A Zr-on-Hf substitution (10-fold site) in rhombohedral HfNiSi (R-3m, rhombohedral) (8.33% Zr) was studied in r2SCAN0+SOC (remark: doubtful: the cells may differ in a second way, such as a distortion that only some of them made, so their differences needn't come from the stated change), where its theoretical maximum gap around the Fermi energy equals 1.051 eV and its theoretical highest occupied to lowest unoccupied eigenvalue gap equals 1.051 eV. orthorhombic In₃GaSc₂P₆ (C222, orthorhombic) was studied in MS0, where its electron effective mass equals 0.42 m₀. Within vdW-DF3-opt2, a (010)-oriented orthorhombic ZrPdSn surface (Pnma, orthorhombic) (9.0 Å film) is found to have an electronic DOS in a window of about ±0.2 eV centered on the Fermi energy of 0.845 states/eV per atom. Within PBEsol, the (110) surface of LaY5Al4 (P4/mmm) (10.0 Å film) is found to have a specific surface energy of 1.15 J m⁻². A neutral H vacancy (6-fold site) in La2PoH4 (R-3m) (49-atom cell, from the pure elements) was studied in PBEsol, where its E_form equals 1.04 eV. trigonal Ta₆CoSn₂ (P31m, trigonal) was studied in r2SCAN+SOC, where its electronic DOS in a window of about ±0.4 eV centered on the Fermi energy equals 0.565 states/eV per atom. Within HSE06, a (001)-oriented film of Ba₄PbAt₄ (about 11 Å thick (on the ordered crystal's own axes)) is found to have a theoretical Eg^dir of 0.812 eV. The (100) surface of ZrIn2Al (I4/mmm) (4.1 Å film) was studied in SCAN+rVV10 (remark: doubtful: it includes the strain energy of another functional's geometry), where its specific surface energy equals 1.49 J m⁻². A Mn-on-Ti substitution in A15 Ti₃Au (1 in 24) was studied in HSE06 (remark: doubtful: the cells may be in different spin or electronic states, so their differences needn't come from the stated change), where its electronic DOS in a window of about ±0.4 eV centered on the Fermi energy equals 0.462 states/eV per atom. Within PBEsol, a Pb-on-Ag substitution in tetragonal AuAg₂In (I4/mmm, tetragonal) (1 in 18) is found to have a substitution energy of 0.78 eV. Within PBEsol, a (010)-oriented monoclinic LaYFe₂CGe₂ surface (Cm, monoclinic) (6.0 Å film) is found to have an average distance from each atom to its closest neighbor of 2.149 angstrom, a distance between the top and bottom atomic planes of the slab of 4.212 angstrom and a shortest interatomic distance of 1.731 angstrom. The (100) surface of CsAg3Se2 (C2/m) (15.2 Å film) was studied in PBEsol, where its CBM depth below vacuum equals 3.67 eV. a (010)-oriented orthorhombic Ru₂PtAl₃ surface (Cmmm, orthorhombic) (12.6 Å film) was studied in LDA, where its electronic DOS in a window of about ±0.2 eV centered on the Fermi energy equals 0.435 states/eV per atom. a (100)-oriented orthorhombic AuGa surface (Pnma, orthorhombic) (12.1 Å film) was studied in r2SCAN, where its electron work function equals 4.58 eV. Within SG4, the (10-10) surface of Ti2Al (P-62m) (13.0 Å film) is found to have an electronic DOS in a window of about ±0.2 eV centered on the Fermi energy of 0.816 states/eV per atom. Within PBEsol, orthorhombic Cs₂TlAs (Amm2, orthorhombic) is found to have a bulk modulus K of 14 GPa. Within rev-vdW-DF2, a free-standing 2D crystal of monoclinic Hf₂Sn₂PtSe₁₀ (Cm, monoclinic) (1 layer) is found to have an IP of 5.90 eV. Within LDA, a Bi-on-As substitution in tetragonal ordered ScAs₀.₅Sb₀.₅ (P4/mmm, tetragonal) (1 in 8) is found to have a substitution energy of 1.00 eV. Within EV93, Cl substituting for O (4-fold site) in GdCrO3 (Pnma) (1 in 24) (remark: not the ground state; doubtful) is found to have a total magnetization of the cell of 80.15 μ_B and a largest local magnetic moment (spin contribution) of 6.765 μ_B. Within HSE06, a (11-20)-oriented trigonal La₂LuScO₆ surface (P3m1, trigonal) (5.6 Å film) is found to have an average distance from each atom to its closest neighbor of 2.112 angstrom, a distance between the top and bottom atomic planes of the slab of 4.400 angstrom and a shortest interatomic distance of 1.889 angstrom. Within HISS, trigonal In₄P₂AsSb (P3m1, trigonal) is found to have a theoretical energy gap of 0.20 eV. Within HSE06, Cd2SeTe (Pmc21) is found to have an a-axis length of 4.496 angstrom, a b-axis lattice constant of 7.771 angstrom, a c lattice constant of 7.344 angstrom, a theoretical density of 5.584 g/cm3, an average distance from each atom to its closest neighbor of 2.710 angstrom and a shortest interatomic distance of 2.667 angstrom. trigonal PbCdSnS₃ (P3m1, trigonal) was studied in PBEsol+D3, where its theoretical energy gap equals 0.42 eV. a (001)-oriented tetragonal InAs surface (P4₂/mnm, tetragonal) (10.8 Å film) was studied in LDA (remark: doubtful: it includes the strain energy of another functional's geometry), where its specific surface energy equals 0.59 J m⁻². In the lab, InAs (F-43m) shows a surface energy of 0.43 J/m² (single crystal, (110) face, indentation). Within PBEsol, tetragonal Sc₂Ti₂CBi₂ (I4/mmm, tetragonal) is found to have a formation enthalpy of -0.69 eV/atom. Within r2SCAN, a (110) film of Ir4Zn5 (about 11 Å thick ({100} on the underlying cubic axes), with Cd for the outermost Zn) is found to have an electronic DOS in a window of about ±0.2 eV centered on the Fermi energy of 0.834 states/eV per atom. a (100)-oriented tetragonal Y₂VAsO₈ surface (I-4m2, tetragonal) (7.1 Å film) was studied in PBEsol, where its specific surface energy equals 0.58 J m⁻². trigonal AlSiCN (P3m1, trigonal) was studied in MACE-MPA-0+D3(BJ) (machine-learned potential), where its VRH shear modulus G equals 133.1 GPa, its E_Hill equals 331.3 GPa, its elastic stiffness c11 equals 418.5 GPa, its elastic stiffness c12 equals 145.2 GPa, its elastic stiffness c13 equals 78.38 GPa and its elastic stiffness c33 equals 505.7 GPa. Within optB88-vdW, neutral antisite Au on the Zn sublattice in rhombohedral MgScAu₄Zn₂ (R-3m, rhombohedral) (32-atom cell) is found to have an electronic DOS in a window of about ±0.4 eV centered on the Fermi energy of 0.341 states/eV per atom. Within LC-ωPBE, a Cr-on-Ti substitution in rhombohedral BaTiO₃ (25% Cr) is found to have a theoretical highest occupied to lowest unoccupied eigenvalue gap of 8.232 eV, a total magnetization of the cell of 2 μ_B and a largest local magnetic moment (spin contribution) of 1.661 μ_B. A Cu-on-vanadium substitution (7-fold site) in tetragonal V₅Se₄ (I4/m, tetragonal) (1 in 15) was studied in PBEsol, where its a-axis length equals 9.163 angstrom, its c lattice constant equals 3.321 angstrom, its ⟨dNN⟩ (dopant site, 7-fold coordination) equals 2.541 angstrom and its volume change per atom equals 1.028 %. Within DSH, P substituting for O in AlNbO4 (F-43m) (1 in 16) (remark: doubtful: differences from other cells or methods may come from unequal k-meshes, smearings or other settings) is found to have a largest local magnetic moment (spin contribution) of 0.366 μ_B.